Simulation summary

formula & symmetry & system & functional & remark & result \\
\hline
anatase titanium(IV) oxide & I41/amd, No. 141 & interstitial bromine (Br(i)), at the lowest point of the migration energy curve & r²SCAN & not checked against measurements & relaxation volume at charge +1, Fermi level at the top of the valence band 14.0 Å3; relaxation volume in charge state +1 with the Fermi level at the conduction band minimum 13.5 Å3 \\
monoclinic hafnium(IV) oxide & - & pair made of barium incorporated on the hafnium sublattice and sulfur incorporated on the oxygen sublattice (Ba(Hf)–S(O)), most stable geometry for each charge state & r²SCAN & not checked against measurements & relaxation volume at charge +2, Fermi level at the top of the valence band 20.6 Å3; relaxation volume in charge state +2 with the Fermi level at the conduction band minimum 22.3 Å3; linear strain dependence of the formation energy under in-plane biaxial tension on (001), defect charge +2, Fermi level pinned at the valence band edge -438 meV/%; dE_f/dε (uniaxial stress ∥ [100], tensile ε > 0, q = +2, EF = E_VBM) -118 meV/% \\
m-zirconium(IV) oxide & - & pair made of magnesium incorporated on the zirconium sublattice and niobium incorporated on the zirconium sublattice (Mg(Zr)–Nb(Zr)), most stable geometry for each charge state & DD-r2SCAN & the pair may not be bound; not checked against measurements & relaxation volume at charge -3, Fermi level at the top of the valence band 5.9 Å3; relaxation volume in charge state -3 with the Fermi level at the conduction band minimum 5.0 Å3 \\
diamond-cubic Ge & Fd-3m & In on Ge's site next to S on Ge's site, in its lowest form at each charge & r²SCAN & - & relaxation volume at charge -1, Fermi level at the top of the valence band 13.4 Å3; relaxation volume in charge state -1 with the Fermi level at the conduction band minimum 6.0 Å3; min. slope of formation energy vs. (001) biaxial tensile strain across orientational variants of the defect, q = -1, EF = VBM -98 meV/%; largest (most positive) strain derivative of the formation energy among defect orientations, (001) biaxial tension, charge state -1, Fermi level at the valence band maximum -39 meV/%; lowest slope of formation energy vs. tensile strain among defect orientations, uniaxial stress along [110], charge -1, Fermi level at the valence band maximum -98 meV/%; max. dE_f/dε over orientations (uniaxial stress ∥ [110], tensile ε > 0, q = -1, EF = E_VBM) 2 meV/% \\
cubic diamond (carbon) & - & pair made of a germanium substitutional and a nitrogen substitutional (Ge(C)–N(C)), most stable geometry for each charge state & DD-r2SCAN & - & relaxation volume at charge +1, Fermi level at the top of the valence band 10.4 Å3; relaxation volume in charge state +1 with the Fermi level at the conduction band minimum 11.2 Å3; linear strain dependence of the formation energy under in-plane biaxial tension on (001), defect charge +1, Fermi level pinned at the valence band edge -542 meV/%; lowest slope of formation energy vs. tensile strain among defect orientations, uniaxial stress along [110], charge +1, Fermi level at the valence band maximum -279 meV/%; max. dE_f/dε over orientations (uniaxial stress ∥ [110], tensile ε > 0, q = +1, EF = E_VBM) -257 meV/% \\
alpha-quartz silicon(IV) oxide & - & pair made of boron incorporated on the silicon sublattice and interstitial sodium (B(Si)–Na(i)), most stable geometry for each charge state & r²SCAN & not checked against measurements & defect relaxation volume for q = 0 0.6 Å3; dE_f/dε for biaxial strain in the (001) plane, tension positive, q = 0 -36 meV/%; strain derivative of the defect formation energy for uniaxial stress along [100] (tensile strain positive), charge state 0, minimum over defect orientations -42 meV/%; strain derivative of the defect formation energy for uniaxial stress along [100] (tensile strain positive), charge state 0, maximum over defect orientations 32 meV/% \\
zinc-blende gallium monophosphide & - & pair made of cadmium incorporated on the gallium sublattice and cadmium incorporated on the gallium sublattice (Cd(Ga)–Cd(Ga)), most stable geometry for each charge state & DD-r2SCAN & not checked against measurements & relaxation volume at charge -1, Fermi level at the top of the valence band 17.7 Å3; relaxation volume in charge state -1 with the Fermi level at the conduction band minimum 20.6 Å3; min. slope of formation energy vs. (001) biaxial tensile strain across orientational variants of the defect, q = -1, EF = VBM -139 meV/%; largest (most positive) strain derivative of the formation energy among defect orientations, (001) biaxial tension, charge state -1, Fermi level at the valence band maximum -67 meV/%; lowest slope of formation energy vs. tensile strain among defect orientations, uniaxial stress along [110], charge -1, Fermi level at the valence band maximum -78 meV/%; max. dE_f/dε over orientations (uniaxial stress ∥ [110], tensile ε > 0, q = -1, EF = E_VBM) 12 meV/% \\
3C-carborundum & F-43m, No. 216 & pair made of oxygen incorporated on the carbon sublattice and a silicon monovacancy (O(C)–V(Si)), most stable geometry for each charge state & DD-r2SCAN & not checked against measurements & relaxation volume at charge +1, Fermi level at the top of the valence band 0.2 Å3; relaxation volume in charge state +1 with the Fermi level at the conduction band minimum -0.1 Å3; min. slope of formation energy vs. (001) biaxial tensile strain across orientational variants of the defect, q = +1, EF = VBM -18 meV/%; largest (most positive) strain derivative of the formation energy among defect orientations, (001) biaxial tension, charge state +1, Fermi level at the valence band maximum 3 meV/%; lowest slope of formation energy vs. tensile strain among defect orientations, uniaxial stress along [110], charge +1, Fermi level at the valence band maximum -35 meV/%; max. dE_f/dε over orientations (uniaxial stress ∥ [110], tensile ε > 0, q = +1, EF = E_VBM) 39 meV/% \\
ordered Hf0.5Zr0.5O2 & Pc, No. 7 & pair made of lanthanum incorporated on the zirconium sublattice and yttrium incorporated on the zirconium sublattice (La(Zr)–Y(Zr)), alloy with ordered site occupancies, energetically preferred defect structure taken separately for each charge & HSE & the pair may not be bound; not checked against measurements & relaxation volume at charge -2, Fermi level at the top of the valence band 21.4 Å3; relaxation volume in charge state -2 with the Fermi level at the conduction band minimum 17.9 Å3; linear strain dependence of the formation energy under in-plane biaxial tension on (001), defect charge -2, Fermi level pinned at the valence band edge -360 meV/%; dE_f/dε (uniaxial stress ∥ [100], tensile ε > 0, q = -2, EF = E_VBM) -51 meV/% \\
alpha-aluminum(III) oxide & - & pair made of silicon incorporated on the aluminum sublattice and zirconium incorporated on the aluminum sublattice (Si(Al)–Zr(Al)), most stable geometry for each charge state & DD-r2SCAN & not checked against measurements & defect relaxation volume for q = 0 16.8 Å3; dE_f/dε for biaxial strain in the (001) plane, tension positive, q = 0 -522 meV/%; strain derivative of the defect formation energy under uniaxial tension along [100], charge state 0 -184 meV/% \\
cubic boron monoarsenide & - & interstitial argon (Ar(i)), at the lowest point of the migration energy curve & r²SCAN & not checked against measurements & defect relaxation volume for q = 0 26.7 Å3 \\
zirconium disilicide & Cmcm, No. 63 & B at a vacancy trap on the Zr sublattice, B adjacent to 3 Si and 1 Zr, with off-site displacement of host Si & r²SCAN & rough, from a coarse k-mesh & defect relaxation volume -9.5 Å3 \\
nickel monoaluminide & Pm-3m, No. 221 & He at a vacancy trap on the Al sublattice, 7 Al and 7 Ni neighbouring He, after migration of one Ni from its own sublattice to that of Al & r²SCAN & rough, from a coarse k-mesh & defect relaxation volume -2.2 Å3 \\
bixbyite diindium trioxide & - & pair made of tungsten incorporated on the indium sublattice and an oxygen interstitial (W(In)–O(i)), most stable geometry for each charge state & HSE & an unsure charge correction; not checked against measurements & relaxation volume at charge +3, Fermi level at the top of the valence band 7.5 Å3; relaxation volume in charge state +3 with the Fermi level at the conduction band minimum 25.3 Å3 \\
wurtzite gallium mononitride & - & pair made of zinc incorporated on the gallium sublattice and interstitial lithium (Zn(Ga)–Li(i)), most stable geometry for each charge state & DD-r2SCAN & not checked against measurements & defect relaxation volume for q = 0 5.6 Å3; dE_f/dε for biaxial strain in the (001) plane, tension positive, q = 0 -120 meV/%; strain derivative of the defect formation energy for uniaxial stress along [100] (tensile strain positive), charge state 0, minimum over defect orientations -43 meV/%; strain derivative of the defect formation energy for uniaxial stress along [100] (tensile strain positive), charge state 0, maximum over defect orientations -34 meV/% \\
CuAu-I ordered InGaAs2 & P-4m2 & Ir on Ga's site, an ordered alloy, in its lowest form at each charge & DD-r2SCAN & not checked against measurements & relaxation volume at charge +2, Fermi level at the top of the valence band 0.9 Å3; relaxation volume in charge state +2 with the Fermi level at the conduction band minimum 32.8 Å3; linear strain dependence of the formation energy under in-plane biaxial tension on (001), defect charge +2, Fermi level pinned at the valence band edge -66 meV/%; uniaxial-stress strain coefficient of the formation energy along [100], indexed in the tetragonal cell, tensile strain positive, q = +2, Fermi energy at the valence-band edge -32 meV/% \\
zinc-blende indium monophosphide & - & gold incorporated on the indium sublattice (Au(In)), most stable geometry for each charge state & r²SCAN & - & relaxation volume at charge -2, Fermi level at the top of the valence band -6.7 Å3; relaxation volume in charge state -2 with the Fermi level at the conduction band minimum -34.1 Å3; linear strain dependence of the formation energy under in-plane biaxial tension on (001), defect charge -2, Fermi level pinned at the valence band edge 26 meV/%; dE_f/dε (uniaxial stress ∥ [110], tensile ε > 0, q = -2, EF = E_VBM) 13 meV/% \\
zinc-blende ZnSe & F-43m & Li on Zn's site next to a vacancy of Se, in its lowest form at each charge & DD-r2SCAN & not checked against measurements & relaxation volume at charge -1, Fermi level at the top of the valence band -18.7 Å3; relaxation volume in charge state -1 with the Fermi level at the conduction band minimum -29.9 Å3; min. slope of formation energy vs. (001) biaxial tensile strain across orientational variants of the defect, q = -1, EF = VBM 47 meV/%; largest (most positive) strain derivative of the formation energy among defect orientations, (001) biaxial tension, charge state -1, Fermi level at the valence band maximum 100 meV/%; lowest slope of formation energy vs. tensile strain among defect orientations, uniaxial stress along [110], charge -1, Fermi level at the valence band maximum 19 meV/%; max. dE_f/dε over orientations (uniaxial stress ∥ [110], tensile ε > 0, q = -1, EF = E_VBM) 82 meV/% \\
cubic boron nitride & - & interstitial bromine (Br(i)), at the lowest point of the migration energy curve & r²SCAN & not checked against measurements & relaxation volume at charge +1, Fermi level at the top of the valence band 23.9 Å3; relaxation volume in charge state +1 with the Fermi level at the conduction band minimum 24.4 Å3 \\
B1 magnesium monoxide & - & pair made of lithium incorporated on the magnesium sublattice and sodium incorporated on the magnesium sublattice (Li(Mg)–Na(Mg)), most stable geometry for each charge state & HSE & not checked against measurements & defect relaxation volume for q = 0 6.4 Å3 \\
wurtzite aluminium nitride & - & pair made of silicon incorporated on the aluminum sublattice and yttrium incorporated on the aluminum sublattice (Si(Al)–Y(Al)), most stable geometry for each charge state & r²SCAN & not checked against measurements & defect relaxation volume for q = 0 10.9 Å3; dE_f/dε for biaxial strain in the (001) plane, tension positive, q = 0 -227 meV/%; strain derivative of the defect formation energy for uniaxial stress along [100] (tensile strain positive), charge state 0, minimum over defect orientations -99 meV/%; strain derivative of the defect formation energy for uniaxial stress along [100] (tensile strain positive), charge state 0, maximum over defect orientations -52 meV/% \\
beta-gallium sesquioxide & C2/m, No. 12 & pair made of hafnium incorporated on the gallium sublattice and an oxygen interstitial (Hf(Ga)–O(i)), most stable geometry for each charge state & DD-r2SCAN & not checked against measurements & relaxation volume at charge +1, Fermi level at the top of the valence band 14.7 Å3; relaxation volume in charge state +1 with the Fermi level at the conduction band minimum 21.8 Å3; linear strain dependence of the formation energy under in-plane biaxial tension on (001), defect charge +1, Fermi level pinned at the valence band edge -222 meV/%; dE_f/dε (uniaxial stress ∥ [100], tensile ε > 0, q = +1, EF = E_VBM) -28 meV/% \\
TaN & P-62m & S migration by the interstitial mechanism, at rest S takes a site of N and pushes that atom out, at the highest saddle for diffusion in three dimensions, S next to 5 Ta and 4 N, host N displaced off the lattice sites & r²SCAN & rough, from a coarse k-mesh & defect relaxation volume 21.2 Å3 \\
V2N & P-31m & interstitial O, another low site, O takes a site of N and pushes that atom out, O next to 6 V and 1 N, host N displaced off the lattice sites, 0.17 Å from the nearest ideal N site & r²SCAN & rough, from a coarse k-mesh & defect relaxation volume 4.5 Å3 \\